Computed values

Q: What does DFT (r2SCAN) give for fluorine adsorption system on bcc molybdenum (110) with one adsorbed atom per cell (in-plane cell area 112 Å²)?
A: The mean Mo-F nearest-neighbour distance for bonds between added atoms and the substrate is 2.25 Å.